[r²SCAN+U+rVV10] CsCu2NiBr8 [C2/m]: d_NN(Cu–Br) = 2.30 Å, d_NN(Ni–Br) = 2.52 Å, d_NN(Cs–Br) = 3.59 Å
[r²SCAN+rVV10] barium manganese aluminum telluride Ba2MnAlTe5 [#36]: d_NN(Al–Te) = 2.57 Å, d_NN(Mn–Te) = 2.72 Å, d_NN(Ba–Te) = 3.40 Å
[r²SCAN+rVV10] sodium lanthanum cerium selenide Na2LaCeSe4 [#10]: d_NN(Ce–Se) = 2.98 Å, d_NN(La–Se) = 3.00 Å, d_NN(Na–Se) = 3.05 Å
[r2SCAN] manganese scandium selenide Mn3Sc3Se8 [#166]: d_NN(Mn–Se) = 2.50 Å, d_NN(Sc–Se) = 2.69 Å